Calculated properties

r2SCAN on r2SCAN+rVV10 geometries run on (101) face of alpha-cristobalite SiO2 carrying 4.9 hydroxyls per square nanometre as single silanols, surface Si atom (bonded to 3 O, and to F of the adsorbate; 1.8 Å below the adsorbate-free surface's top heavy atom) beside reacted GeF4 (split into F3GeHO (with OH from the slab, with no bond to the surface) and F (on Si)), θ = 0.61 nm⁻² (remark: other products may be lower) finished: ground-state q_Bader(Si) = 3.24 e, Bader atomic charge q(Si) in the core-hole final state, hole charge counted = 3.54 e
ωB97M-V//ωB97X-D3(BJ) run on the gas-phase reaction Hf(MeCp)2(CH3)2 + Si(OH)(NH2)3 → Hf(OSi(NH2)3)(MeCp)(CH3)2 + MeCpH, second reactant: a molecular model of a silanol on nitride; surface modeled: silicon nitride; MeCpH: 1-methylcyclopentadiene (remark: not checked against measurements) finished: Δ_rH(298 K) = -4.8 kJ/mol, Gibbs free energy of the products relative to the reactants at 100 °C and 1 bar = -16.5 kJ/mol, Gibbs free energy of the products relative to the reactants at 200 °C and 1 bar = -18.4 kJ/mol, Gibbs free energy of the products relative to the reactants at 300 °C and 1 bar = -20.1 kJ/mol, Gibbs free energy of the products relative to the reactants at 400 °C and 1 bar = -21.5 kJ/mol
B2GP-PLYP-D3(BJ)//ωB97X-D3(BJ) run on gas-phase dissociative electron attachment e⁻ + SnMeEt → SnEt + CH3⁻ (remark: not checked against measurements) finished: thermodynamic threshold (T = 0 K) = 2.37 eV
PBEsol on HSE06 geometries run on 3C-SiC (F-43m), substitutional O on the C site paired with a Si vacancy defect, 3C polytype, charge +1, spin 3/2, about C3v symmetry, nucleus: C with 4 Si at 1.88 to 1.89 Å, 2.92 Å from the atom with the most spin, mean of 6 alike (remark: a state with opposed spins is lower; not HSE06's ground state) finished: isotropic ¹³C hyperfine coupling constant = 4.91 MHz, axial component b of the carbon-13 hyperfine tensor (A∥ = a + 2b) = 1.73 MHz, Voronoi spin population of the atom = 0.048 electrons
LAK on r2SCAN geometries run on amorphous Ga-Zn oxide (Ga:Zn = 1:2), Zn atom (neighbours O at 1.94, 1.99, 2.02 and 2.07 Å; nearest metal Ga at 3.00 Å; 3.81 Å from the defect) at interstitial H (charge 0; as H on metal; nearest metals Zn at 1.7 Å, Zn at 1.9 Å, Ga at 2.9 Å, Zn at 3.6 Å and Ga at 3.7 Å) (remark: a learned potential made the glass; the structure isn't a minimum in HSE06; this form is never the stable one in HSE06) finished: local s spin magnetization inside the PAW sphere = -0.002 electrons, spin-up minus spin-down p occupancy of the atom's PAW sphere = 0.000 electrons, spin-up minus spin-down d occupation in the atom's PAW sphere = 0.004 electrons
transition-state theory with Eckart tunneling on ωB97M-V//ωB97X-D3(BJ) run on gas-phase abstraction reaction of H atoms with Si(OCH3)4 to give Si(OCH2)(OCH3)3 and H2 finished: log10 of the per-collision reaction probability at 100 °C in the high-pressure limit = -5.7, log10 of the per-collision reaction probability at 200 °C in the high-pressure limit = -4.9, log10 of the per-collision reaction probability at 300 °C in the high-pressure limit = -4.4, log10 of the per-collision reaction probability at 400 °C in the high-pressure limit = -4.0
ωB97M-V/SMD//B3LYP-D4 run on rupture of the Si–N bond of Si(NH2)3-NHSiH3 (a model cluster for silicon nitride) by a water molecule with the aid of the F⁻ anion in aqueous solution, explicit solvation by 3 further H2O, 1 mol dm⁻³ etchant, by an associative mechanism (remark: this method missed its lab check) finished: electronic energy of the adduct (third intermediate) referenced to the infinitely separated reactants = -33.4 kJ/mol, relative electronic energy of TS4 (Si–N bond breaking, separated reactants set to zero) = -20.9 kJ/mol, electronic energy of the product complex relative to the isolated reactants = -71.6 kJ/mol
PBE0-D3(BJ)//ωB97X-D3(BJ) run on reaction SnHBr2(g) + e⁻ → SnBr2(g) + H⁻(g) (remark: not checked against measurements) finished: thermodynamic threshold (T = 0 K) = 0.50 eV
r2SCAN ΔSCF on r2SCAN+rVV10 geometries run on pristine Mo(110), Mo atom (in C12H11Mo; bonded to H and 9 C, and to 3 Mo of the surface) of reacted Mo(C6H6)2 (split into C12H11Mo (on Mo) and H (on Mo)), θ = 0.89 nm⁻² (remark: its lab check passed, but had no case like this; other products may be lower; less sure for a transition metal in a compound) finished: Mo 3d5/2 BE (vs. E_F, one-point calibration to experiment) = 227.93 eV, ΔE_B(Mo 3d5/2) relative to the substrate line = 0.04 eV, initial-state component of the Mo 3d5/2 binding energy shift with respect to the substrate line = 0.05 eV, Mo 3d5/2 core-level shift from the substrate line (final-state part only) = -0.01 eV
DD-RSH-CAM run on 3C-GaP, substitutional N on the P site finished: E_ZPL (hole capture, initial charge -1) = 2.16 eV, reorganisation energy λ for hole capture by a centre of charge -1 = 0.10 eV, PL band maximum ħω_max for radiative capture of a VBM hole in charge state -1 = 2.05 eV, luminescence band width at 300 K for capture of a hole by the defect with charge -1 = 0.17 eV
r2SCAN with HSE06 band edges run on Al7BN8 (Cm), interstitial P, alloy with an ordered atomic arrangement (remark: a lower state may be missing; an unsure finite-size correction; the host's gap may be too narrow) finished: (3+/+) defect level above the top of the valence band = 2.68 eV, (3+/+) defect level below the bottom of the conduction band = 2.40 eV
r2SCAN run on In-Ga-O in the amorphous phase (In:Ga at. ratio 1:1), O atom (bonded to 2 In and 1 Ga; 3.81 Å from the defect) at an O vacancy (charge 0; the missing O was bonded to 4 In; nearest metals In at 1.7 Å, In at 2.1 Å, In at 2.5 Å, In at 2.6 Å and Ga at 3.8 Å) (remark: not checked against measurements; a learned potential made the glass; includes a lasting rearrangement of the glass; with the core hole its sign may differ) finished: ΔE_B(O 1s, initial state) with respect to the pristine-film O average = -0.29 eV, initial-state ΔBE(O 1s) vs. the same atom without the defect = 0.00 eV
r2SCAN+rVV10 run on Mg-substituted polar orthorhombic ZrO2 with Mg on 6.25% of cation sites and 3.12% of the O sites vacant to compensate it, (001) thin film under +2% biaxial strain, one quasirandom Zr30Mg2O62 supercell finished: average Bader charge of Mg = 1.77 e, average Bader charge of Zr = 2.68 e, average Bader charge of O = -1.36 e
LAK on r2SCAN geometries run on In-Ga-Zn oxide (amorphous, 1:3:2 metal atomic ratio), In atom (bonded to 6 O; 3.55 Å from the defect) at an O vacancy (charge +2; the missing O was bonded to 1 In and 2 Ga; nearest metals Ga at 2.2 Å, In at 2.6 Å, Ga at 3.0 Å, Zn at 3.4 Å and In at 3.5 Å) (remark: such values missed their lab check, which had only other elements; a learned potential made the glass; includes a lasting rearrangement of the glass) finished: C_Q (e²qQ/h) of ¹¹⁵In = 124 MHz
HSE06 on r2SCAN+rVV10 geometries run on Fe-substituted polar orthorhombic HfO2 with Fe on 18.8% of cation sites and 4.69% of the O sites vacant to compensate it, unstressed, one Hf26Fe6O61 SQS, uniform polarization inversion, SA-type oxygen displacement across the cation planes, Pbcm structure on the path (remark: not checked against measurements; an electronic state is unsure) finished: ferroelectric switching energy barrier = 191.1 meV per formula unit
transition-state theory on optB88-vdW//r2SCAN+rVV10 run on bare W(110) surface, reaction Mo(CO)6 → Mo(CO)6* (between the inhibitors) at a full inhibitor layer of butyl(dimethylamino)dimethylsilane (bound by SiMe2(nBu)(NMe2) → SiC8H20N* + ½ H2; 2.0 per nm²), A = 1.48 nm², P = 10 Pa (remark: not checked against measurements; from a constrained structure, not a true saddle; the inhibitors move aside, over an unknown barrier; the top may be a constrained point on the way into the layer; with estimated vibrations) finished: log10(r_net / s⁻¹) per site at 150 °C, competing reactions neglected = -16.7, log10(r_net / s⁻¹) per site at 250 °C, competing reactions neglected = -13.9, log10(r_net / s⁻¹) per site at 350 °C, competing reactions neglected = -12.0
optB88-vdW//r2SCAN+rVV10 run on amorphous TiO2 surface with an OH density of 4.1 nm⁻², reaction O-H* + Hf(NMe2)4 → O-Hf(NMe2)3* + HNMe2 (Hf(NMe2)4 = tetrakis(dimethylamido)hafnium) at a full inhibitor layer of butanethiol (bound by BuSH + OH* → C4H9S* + H2O; 2.7 per nm²), less one molecule per cell,, 1.46 nm² surface unit cell (remark: not checked against measurements; one patch of a glass that a learned potential made) finished: reaction energy from the separated reactants to the adsorbed products = -2.76 eV, net reaction energy with reactants and products at infinite separation = -1.87 eV
r2SCAN run on monoclinic (P21/c) ZrO2 with Gd on 6.25% of the cation sites and compensating vacancies on 1.56% of the O sites, clamped to the polar phase's (001) plane at -2% biaxial strain, in its own lowest orientation, one quasi-random Zr30Gd2O63 cell (remark: not checked against measurements) finished: smallest pseudocubic lattice constant = 4.997 Å, intermediate pseudocubic lattice parameter = 5.186 Å, length of the longest pseudocubic cell edge = 5.448 Å
HSE06 run on interstitial-type H defect near the boundary of non-crystalline Al2O3 on non-crystalline InGaZn4O7, 3.9 Å deep in the amorphous InGaZn4O7 measured from interface #2, number of bonds: 1 to O for charge +1 e, 1 to In and 1 to Zn for charge -1 e (remark: one site in one model; its depth differs with its charge) finished: net magnetic moment (spin only) in charge state -1 = 0.00 Bohr magnetons, minimum bond length at the H atom (H–Zn bond), charge state -1 = 1.765 Å, IAO-based partial atomic charge on H at total charge -1 = -0.32 e
r2SCAN with semicore states run on In-Ga-Zn oxide (amorphous, 2:1:3 metal atomic ratio), O atom (bonded to 2 In and 1 Zn at 1.92 to 2.08 Å), undefected host, quenched structure no. 2 (remark: such values missed their lab check; a learned potential made the glass) finished: electric quadrupole coupling constant C_Q of the O-17 nucleus = 5.06 MHz
r2SCAN+rVV10 run on a-SiCN:H with 21 at.% H (modeled as Si46N32C26H28), reaction Si-H + HF → Si-F + H2 of one molecule with one Si-H bond, at one 1.49 Å bond picked as typical, with the attacked Si bonded to H at 1.49, N at 1.81, C at 1.94 and C at 2.13 Å, and the leaving H to 1 Si (remark: not checked against measurements; the glass is a bond-switching model; this glass's gap and easiest reactions may be those of defects) finished: reactant complex energy with respect to the isolated molecule and the empty glass = -1.06 eV
rev-vdW-DF2 run on CH2CHCO* dissociation to CHCHCO* + H* at the (111) surface of rhodium (remark: this method missed its lab check) finished: E_TS − E_IS, with the adsorbed reactant as initial state = 0.54 eV
PBE0-D3(BJ)//ωB97X-D3(BJ) run on gas-phase ion-pair formation e⁻ + Te(NMe2) → Te⁻ + NMe2⁺ + e⁻ (remark: not checked against measurements; a ground state's spin is unsure; the ion is taken intact, though it has a lower isomer) finished: thermodynamic threshold (T = 0 K) = 8.65 eV
LAK on r2SCAN geometries run on In-Ga-O in the amorphous phase (In:Ga at. ratio 2:1), In atom (bonded to 6 O; 3.96 Å from the defect) at an O vacancy (charge +2; the missing O was bonded to 1 In and 2 Ga; nearest metals Ga at 2.1 Å, In at 2.4 Å, Ga at 2.6 Å, In at 3.3 Å and In at 3.3 Å) (remark: such values missed their lab check, which had only other elements; a learned potential made the glass; the sign means little, as η is near 1) finished: C_Q (e²qQ/h) of ¹¹⁵In = 107 MHz
PBEsol run on Cu (Fm-3m), solute In on the (111) surface, close-packed A step (square microfacet), unreconstructed vicinal (557) surface, terrace width 12.4 Å, one In per 7.6 Å of step length (remark: not checked against measurements; sensitive to the k-mesh) finished: step binding energy (most stable step site vs. most stable terrace site, positive if the step is favored) = 0.13 eV, step energy change Δβ per unit length (In moved from terrace to step) = -17 meV/Å, base-10 logarithm of the occupation of the most favourable step site relative to the most favourable terrace site (dilute Boltzmann approximation, 25 °C) = 2.2, base-10 logarithm of the occupation of the most favourable step site relative to the most favourable terrace site (dilute Boltzmann approximation, 200 °C) = 1.4, base-10 logarithm of the occupation of the most favourable step site relative to the most favourable terrace site (dilute Boltzmann approximation, 400 °C) = 1.0
B2GP-PLYP-D3(BJ)//ωB97X-D3(BJ) run on gas-phase electron-impact dissociative ionization e + MoO2Br2 → MoO2Br⁺ + Br + 2e (remark: not checked against measurements) finished: thermodynamic threshold (T = 0 K) = 12.73 eV
B2GP-PLYP-D3(BJ)//ωB97X-D3(BJ) run on gas-phase dissociative electron attachment e⁻ + Zr(iPr)(OMe)3 → Zr(OMe)3⁻ + iPr (remark: not checked against measurements) finished: thermodynamic threshold (T = 0 K) = 2.38 eV
HSE06 on r2SCAN geometries run on amorphous In-Zn oxide (In:Zn = 1:3), In atom (neighbours O at 2.13, 2.17, 2.18, 2.19 and 2.24 Å; nearest metal Zn at 3.06 Å; 4.44 Å from the defect) at an O vacancy (charge +1; the missing O was bonded to 1 In and 3 Zn; nearest metals In at 1.9 Å, Zn at 2.0 Å, Zn at 2.1 Å, Zn at 2.3 Å and Zn at 3.4 Å) (remark: a learned potential made the glass; it may ionize in a larger cell; this form is never the stable one in HSE06) finished: local s spin magnetization inside the PAW sphere = 0.003 electrons, spin-up minus spin-down p occupancy of the atom's PAW sphere = 0.001 electrons, spin-up minus spin-down d occupation in the atom's PAW sphere = 0.000 electrons
ωB97X-D3(BJ) run on addition channel of the gas-phase MoO2F2 + H2 reaction leading to Mo(OH)2F2 finished: entropy of activation at 298 K and 1 bar (singlet pathway, from separated reactants) = -128.0 J/(mol K), ΔZPVE from the separated reactants to the singlet TS = 9.4 kJ/mol
r2SCAN run on V_O–H complex near the a-Al2O3/a-SiO2 interface, distance from interface 1 into the amorphous Al2O3: 1.2 Å (remark: one site in one model; a metastable level in HSE06; the passivant doesn't stay bonded at the defect; includes a wider rearrangement of the stack; its depth differs with its charge; the same calculation in HSE06 missed its lab check) finished: (+3/+2) charge transition level above the a-Al2O3 VBM = 2.97 eV
PBE0-D3(BJ)//ωB97X-D3(BJ) run on gas-phase reaction e + W(NH2) → W⁺ + NH2 + 2e (remark: not checked against measurements; a ground state's spin is unsure) finished: thermodynamic threshold (T = 0 K) = 11.28 eV
harmonic transition-state theory on r2SCAN+rVV10//rev-vdW-DF2 run on the reaction Mo(N(CH3)2)4(NH2)* → Mo(N(CH3)2)4(NH)* + H* on Mo/N-terminated β-Mo2N(001) (remark: the same calculation in rev-vdW-DF2 missed its lab check on barriers; may include the slab's own magnetism) finished: log10(k_1/s⁻¹), forward step, T = 200 °C = -2.0, log10(k_1/s⁻¹), forward step, T = 300 °C = 0.6, log10(k_1/s⁻¹), forward step, T = 400 °C = 2.5